Calculated properties

Within HSE, near-interfacial V_O defect with one N atom added, a-SiO2 on a-InGaZnO4 (1.3 Å into the a-InGaZnO4 from interface 1) (remark: one site in one model; a metastable level; the glass itself may hold the carrier; includes a wider rearrangement of the stack; this method missed its lab check) is found to have a +2/+1 CTL referenced to the VBM of amorphous InGaZnO4 of 1.95 eV. Within r²SCAN, H_i near the a-Al2O3/a-InGaZnO4 interface (within amorphous InGaZnO4, 0.5 Å off interface 1, attached to 1 O in charge state q = +1, to 1 Ga and 1 Zn in charge state q = -1) (remark: one site in one model; one charge is only metastable; the same calculation in HSE06 missed its lab check) is found to have a +1/0 CTL referenced to the VBM of amorphous InGaZnO4 of 5.03 eV and a +1/-1 CTL referenced to the VBM of amorphous InGaZnO4 of 2.98 eV.